GaH2P3O10·2H2O in P2/c by r2SCAN+rVV10 shifted to the HSE06 gap => onset of direct absorption at 1 per μm 7.87 eV, computed onset above band gap 0.40 eV, onset of direct absorption at 10 per μm 9.13 eV, direct absorption at 589 nm 0.00 per μm, efficiency of an ideal solar cell 0.5 μm thick by direct absorption 0.0 %
RbMn4(PO4)3 in #58 by r2SCAN+U shifted to the HSE06 gap => onset of direct absorption at 1 per μm 5.76 eV, computed onset above band gap 1.05 eV, onset of direct absorption at 10 per μm 7.30 eV, direct absorption at 589 nm 0.00 per μm, efficiency of an ideal solar cell 0.5 μm thick by direct absorption 0.0 %
CsAgThS3 in Cmcm by r2SCAN+rVV10 shifted to the HSE06 gap => onset of direct absorption at 1 per μm 3.59 eV, computed onset above band gap 0.27 eV, onset of direct absorption at 10 per μm 3.94 eV, direct absorption at 589 nm 0.00 per μm, efficiency of an ideal solar cell 0.5 μm thick by direct absorption 1.1 %
C10H20O6 in #4 by r2SCAN+rVV10 shifted to the HSE06 gap => onset of direct absorption at 1 per μm 7.47 eV, computed onset above band gap 0.29 eV, onset of direct absorption at 10 per μm 8.63 eV, direct absorption at 589 nm 0.00 per μm, efficiency of an ideal solar cell 0.5 μm thick by direct absorption 0.0 %
Cs3Rb2Br5 in C2/m by r2SCAN+rVV10 shifted to the HSE06 gap => onset of direct absorption at 1 per μm 5.55 eV, computed onset above band gap 0.02 eV, onset of direct absorption at 10 per μm 6.24 eV, direct absorption at 589 nm 0.00 per μm, efficiency of an ideal solar cell 0.5 μm thick by direct absorption 0.0 %
KBiCl6 in #1 by r2SCAN+rVV10 shifted to the HSE06 gap => onset of direct absorption at 1 per μm 3.10 eV, computed onset above band gap 0.04 eV, onset of direct absorption at 10 per μm 3.32 eV, direct absorption at 589 nm 0.00 per μm, efficiency of an ideal solar cell 0.5 μm thick by direct absorption 3.4 %
ScAlF6 in #148 by r2SCAN shifted to the HSE06 gap => onset of direct absorption at 1 per μm 9.42 eV, computed onset above band gap 0.01 eV, onset of direct absorption at 10 per μm 9.49 eV, direct absorption at 589 nm 0.00 per μm, efficiency of an ideal solar cell 0.5 μm thick by direct absorption 0.0 %
CH6N5NaO3 in C2/c by r2SCAN+rVV10 shifted to the HSE06 gap => onset of direct absorption at 1 per μm 5.04 eV, computed onset above band gap 0.03 eV, onset of direct absorption at 10 per μm 5.37 eV, direct absorption at 589 nm 0.00 per μm, efficiency of an ideal solar cell 0.5 μm thick by direct absorption 0.0 %
Y2MgS4 in Pnma by r2SCAN shifted to the HSE06 gap => onset of direct absorption at 1 per μm 3.97 eV, computed onset above band gap 0.46 eV, onset of direct absorption at 10 per μm 4.33 eV, direct absorption at 589 nm 0.00 per μm, efficiency of an ideal solar cell 0.5 μm thick by direct absorption 0.2 %
Rb4As2S5 in #8 by r2SCAN+rVV10 shifted to the HSE06 gap => onset of direct absorption at 1 per μm 3.14 eV, computed onset above band gap 0.13 eV, onset of direct absorption at 10 per μm 3.50 eV, direct absorption at 589 nm 0.00 per μm, efficiency of an ideal solar cell 0.5 μm thick by direct absorption 2.9 %
LiAgH2F8 in #2 by r2SCAN+rVV10 shifted to the HSE06 gap => onset of direct absorption at 1 per μm 3.63 eV, computed onset above band gap 0.15 eV, onset of direct absorption at 10 per μm 3.90 eV, direct absorption at 589 nm 0.00 per μm, efficiency of an ideal solar cell 0.5 μm thick by direct absorption 0.8 %
high-temperature hexagonal BaAl2O4 by r2SCAN shifted to the HSE06 gap => onset of direct absorption at 1 per μm 6.46 eV, computed onset above band gap 0.85 eV, onset of direct absorption at 10 per μm 7.02 eV, direct absorption at 589 nm 0.00 per μm, efficiency of an ideal solar cell 0.5 μm thick by direct absorption 0.0 %
SrAgF4 in C2/m by r2SCAN shifted to the HSE06 gap => onset of direct absorption at 1 per μm 3.16 eV, computed onset above band gap 0.10 eV, onset of direct absorption at 10 per μm 3.16 eV, direct absorption at 589 nm 0.00 per μm, efficiency of an ideal solar cell 0.5 μm thick by direct absorption 1.0 %
PbCdIn2Br6 in #99 by r2SCAN+rVV10 shifted to the HSE06 gap => onset of direct absorption at 1 per μm 3.43 eV, computed onset above band gap 0.43 eV, onset of direct absorption at 10 per μm 3.65 eV, direct absorption at 589 nm 0.00 per μm, efficiency of an ideal solar cell 0.5 μm thick by direct absorption 1.3 %
AgNb3O8 in #14 by r2SCAN shifted to the HSE06 gap => onset of direct absorption at 1 per μm 3.33 eV, computed onset above band gap 0.10 eV, onset of direct absorption at 10 per μm 3.47 eV, direct absorption at 589 nm 0.00 per μm, efficiency of an ideal solar cell 0.5 μm thick by direct absorption 2.0 %
MnInF5 in C2/c by r2SCAN+U shifted to the HSE06 gap => onset of direct absorption at 1 per μm 4.52 eV, computed onset above band gap 0.78 eV, onset of direct absorption at 10 per μm 7.43 eV, direct absorption at 589 nm 0.00 per μm, efficiency of an ideal solar cell 0.5 μm thick by direct absorption 0.0 %
NaBeInBr4 in #11 by r2SCAN+rVV10 shifted to the HSE06 gap => onset of direct absorption at 1 per μm 4.52 eV, computed onset above band gap 0.53 eV, onset of direct absorption at 10 per μm 4.58 eV, direct absorption at 589 nm 0.00 per μm, efficiency of an ideal solar cell 0.5 μm thick by direct absorption 0.0 %
MgGeBr4 in #12 by r2SCAN+rVV10 shifted to the HSE06 gap => onset of direct absorption at 1 per μm 3.63 eV, computed onset above band gap 0.29 eV, onset of direct absorption at 10 per μm 4.06 eV, direct absorption at 589 nm 0.00 per μm, efficiency of an ideal solar cell 0.5 μm thick by direct absorption 0.7 %
Cs2PuO3 in #36 by r2SCAN shifted to the HSE06 gap => onset of direct absorption at 1 per μm 3.31 eV, computed onset above band gap 0.16 eV, onset of direct absorption at 10 per μm 4.65 eV, direct absorption at 589 nm 0.00 per μm, efficiency of an ideal solar cell 0.5 μm thick by direct absorption 1.5 %
Na3Tl3MnBr8 in #166 by r2SCAN+U+rVV10 shifted to the HSE06 gap => onset of direct absorption at 1 per μm 4.40 eV, computed onset above band gap 0.88 eV, onset of direct absorption at 10 per μm 4.61 eV, direct absorption at 589 nm 0.00 per μm, efficiency of an ideal solar cell 0.5 μm thick by direct absorption 0.0 %
RaSeF6 in R-3m by r2SCAN shifted to the HSE06 gap => onset of direct absorption at 1 per μm 5.63 eV, computed onset above band gap 0.04 eV, onset of direct absorption at 10 per μm 5.67 eV, direct absorption at 589 nm 0.00 per μm, efficiency of an ideal solar cell 0.5 μm thick by direct absorption 0.0 %
C14H12BrN5O2 in P-1 by r2SCAN+rVV10 shifted to the HSE06 gap => onset of direct absorption at 1 per μm 3.06 eV, computed onset above band gap 0.07 eV, onset of direct absorption at 10 per μm 3.17 eV, direct absorption at 589 nm 0.00 per μm, efficiency of an ideal solar cell 0.5 μm thick by direct absorption 4.0 %
Ba3TiO5 in #140 by r2SCAN shifted to the HSE06 gap => onset of direct absorption at 1 per μm 4.88 eV, computed onset above band gap 0.71 eV, onset of direct absorption at 10 per μm 5.48 eV, direct absorption at 589 nm 0.00 per μm, efficiency of an ideal solar cell 0.5 μm thick by direct absorption 0.0 %
ZnCm2(SO4)2(TeO3)2 in #2 by r2SCAN shifted to the HSE06 gap => onset of direct absorption at 1 per μm 5.94 eV, computed onset above band gap 0.11 eV, onset of direct absorption at 10 per μm 6.05 eV, direct absorption at 589 nm 0.00 per μm, efficiency of an ideal solar cell 0.5 μm thick by direct absorption 0.0 %
Ni3TeO6 in #148 by r2SCAN+U shifted to the HSE06 gap => onset of direct absorption at 1 per μm 4.00 eV, computed onset above band gap 0.24 eV, onset of direct absorption at 10 per μm 4.85 eV, direct absorption at 589 nm 0.00 per μm, efficiency of an ideal solar cell 0.5 μm thick by direct absorption 0.1 %
CsNaCeCl6 in #163 by r2SCAN+rVV10 shifted to the HSE06 gap => onset of direct absorption at 1 per μm 3.49 eV, computed onset above band gap 0.15 eV, onset of direct absorption at 10 per μm 3.53 eV, direct absorption at 589 nm 0.00 per μm, efficiency of an ideal solar cell 0.5 μm thick by direct absorption 1.3 %
CaGaB3O7 in #67 by r2SCAN shifted to the HSE06 gap => onset of direct absorption at 1 per μm 7.09 eV, computed onset above band gap 0.34 eV, onset of direct absorption at 10 per μm 8.59 eV, direct absorption at 589 nm 0.00 per μm, efficiency of an ideal solar cell 0.5 μm thick by direct absorption 0.0 %
orthorhombic LaBO3 by r2SCAN shifted to the HSE06 gap => onset of direct absorption at 1 per μm 6.79 eV, computed onset above band gap 0.11 eV, onset of direct absorption at 10 per μm 7.05 eV, direct absorption at 589 nm 0.00 per μm, efficiency of an ideal solar cell 0.5 μm thick by direct absorption 0.0 %
Y2MnF8 in #12 by r2SCAN+U shifted to the HSE06 gap => onset of direct absorption at 1 per μm 7.41 eV, computed onset above band gap 0.27 eV, onset of direct absorption at 10 per μm 9.30 eV, direct absorption at 589 nm 0.00 per μm, efficiency of an ideal solar cell 0.5 μm thick by direct absorption 0.0 %
KGaH4 in #62 by r2SCAN shifted to the HSE06 gap => onset of direct absorption at 1 per μm 6.42 eV, computed onset above band gap 0.18 eV, onset of direct absorption at 10 per μm 6.55 eV, direct absorption at 589 nm 0.00 per μm, efficiency of an ideal solar cell 0.5 μm thick by direct absorption 0.0 %
CaLaPuO6 in #163 by r2SCAN shifted to the HSE06 gap => onset of direct absorption at 1 per μm 3.23 eV, computed onset above band gap 0.05 eV, onset of direct absorption at 10 per μm 3.51 eV, direct absorption at 589 nm 0.00 per μm, efficiency of an ideal solar cell 0.5 μm thick by direct absorption 2.5 %
Tl2FeCl4 in #4 by r2SCAN+U+rVV10 shifted to the HSE06 gap => onset of direct absorption at 1 per μm 3.71 eV, computed onset above band gap 0.22 eV, onset of direct absorption at 10 per μm 4.90 eV, direct absorption at 589 nm 0.00 per μm, efficiency of an ideal solar cell 0.5 μm thick by direct absorption 0.6 %